{"formula": "tetragonal BeMgP4Sn2(114)", "sg": "I-4", "xc": "r²SCAN", "remark": "may be polar", "surface formation energy [J/m²]": 0.91}
{"formula": "SrHgS2", "sg": "Pnnm", "xc": "r²SCAN", "heat of formation [eV atom⁻¹]": -1.37}
{"formula": "orthorhombic GeLa2O4S", "sg": "Pbcm", "xc": "HSE06", "calculated band gap Eg [eV]": 3.59}
{"formula": "orthorhombic Au3BiPd4Pt2(112)", "sg": "Imm2", "xc": "r²SCAN+rVV10", "surface formation energy [J/m²]": 1.71}
{"formula": "monoclinic KS3Sb", "sg": "P2_1", "xc": "r²SCAN", "volume per atom [Å3/atom]": 29.1}
{"formula": "tetragonal Cu3O4Tl", "sg": "P4/mmm", "xc": "r²SCAN+U+rVV10", "volume per atom [Å3/atom]": 13.4}
{"formula": "tetragonal As5In6KTe2", "sg": "P-4m2", "xc": "r²SCAN", "density ρ [g/cc]": 5.23, "E_hull (compound itself excluded from the hull) [meV/atom]": 16, "crystal binding energy relative to isolated atoms [eV atom⁻¹]": 2.95}
{"formula": "scheelite-type GeO4Zr", "xc": "r²SCAN", "heat of formation [eV atom⁻¹]": -2.80}
{"formula": "trigonal CHf5O8", "sg": "P-3m1", "xc": "HSE06 with spin-orbit coupling", "minimum direct gap minus fundamental gap from HSE06 with spin-orbit coupling [eV]": 0.54, "spin–orbit lowering of the HSE06 gap Eg [eV]": 0.06}
{"formula": "trigonal Cl2Fe3MnSiTe2", "sg": "P3m1", "xc": "r²SCAN", "remark": "the magnetic order is undecided", "net magnetization [μ_B/atom]": 0.20}
{"formula": "tetragonal P2Pa", "sg": "P4/nmm", "xc": "r²SCAN", "calculated band gap Eg [eV]": 0.00}
{"formula": "orthorhombic AlO6Pd2(010)", "sg": "Cmmm", "xc": "r²SCAN", "surface formation energy [J/m²]": 0.72}
{"formula": "rhombohedral Ag3CaNb11O30", "sg": "R3", "xc": "r²SCAN", "net magnetization [μ_B/atom]": 0.00}
{"formula": "trigonal O6ThTi2", "sg": "P-31m", "xc": "HSE06", "heat of formation [eV atom⁻¹]": -3.47, "experimental value": "O6ThTi2 (monoclinic (thorutite), C2/m): formation enthalpy -3095 kJ/mol (298 K)"}
{"formula": "tetragonal Cu3SbTe4", "sg": "I-42m", "xc": "r²SCAN+rVV10", "density ρ [g/cc]": 6.23, "E_hull (compound itself excluded from the hull) [meV/atom]": 28, "crystal binding energy relative to isolated atoms [eV atom⁻¹]": 3.21, "DOS at EF [per eV per atom]": 0.25}
{"formula": "trigonal N39Nb6Ti30W", "sg": "P-31m", "xc": "r²SCAN", "modulus of rigidity (G) [GPa]": 190, "elastic modulus (E) [GPa]": 467}
{"formula": "orthorhombic CuO4Se", "sg": "Pnma", "xc": "r²SCAN+U+rVV10", "net magnetization [μ_B/atom]": 0.00}
{"formula": "Rb2Os2O9", "sg": "P1", "xc": "HSE06", "calculated direct band gap [eV]": 2.78}
{"formula": "KXe34Cl", "sg": "P-6m2", "xc": "HSE06", "calculated band gap Eg [eV]": 2.21}
{"formula": "LaAsO4", "sg": "I41/amd", "case": "(100) surface", "xc": "r²SCAN", "surface formation energy [J/m²]": 0.59}
{"formula": "hexagonal Ba2BiLiSe", "sg": "P6_3/mmc", "xc": "DD-r²SCANH with spin-orbit coupling", "calculated band gap Eg [eV]": 1.08}
{"formula": "La3Fe2Sb6", "sg": "Cmme", "case": "(010) surface", "xc": "r²SCAN", "WF [eV]": 3.64}
{"formula": "Fe3Ga2", "sg": "C2/m", "case": "(110) surface", "xc": "r²SCAN", "surface formation energy [J/m²]": 1.71}
{"formula": "Hf11Nb5N16", "sg": "Cm", "case": "neutral N vacancy", "xc": "r²SCAN", "net moment change per monovacancy (ΔM_vac) [μB]": 0.00}
{"formula": "orthorhombic CuLuS2", "sg": "Pnma", "xc": "HSE06", "calculated direct band gap [eV]": 2.83, "density ρ [g/cc]": 6.24, "E_hull (compound itself excluded from the hull) [meV/atom]": -16}
{"formula": "orthorhombic As2GeSr2", "sg": "Pmc2_1", "xc": "r²SCANh", "density ρ [g/cc]": 4.64, "E_hull (compound itself excluded from the hull) [meV/atom]": 159}
{"formula": "monoclinic Ag7Al7BCuTe16", "sg": "P2", "xc": "HSEsol", "net magnetization [μ_B/atom]": 0.00}
{"formula": "monoclinic LiVO3·H2O(100)", "sg": "P2_1/m", "xc": "r²SCAN+rVV10", "surface formation energy [J/m²]": 0.42}
{"formula": "triclinic ordered Ba1.5Sr0.5C3", "sg": "P1", "xc": "r²SCAN+rVV10", "modulus of rigidity (G) [GPa]": 25, "elastic modulus (E) [GPa]": 64}
{"formula": "Sc2Ge3Br12", "sg": "Pm", "case": "Ga on Ge's site", "xc": "derived from HSE06, and from the study of a defect (r²SCAN+rVV10, against HSE06's band edges)", "depth of the dopant acceptor level from the nearest band edge [eV]": 1.47}
{"formula": "orthorhombic NbO6TaZn", "sg": "P2_12_12", "xc": "r²SCAN", "bulk modulus K [GPa]": 163}
{"formula": "monoclinic AgF12H8N2NaZn4", "sg": "Pm", "xc": "r²SCAN", "volume per atom [Å3/atom]": 9.3}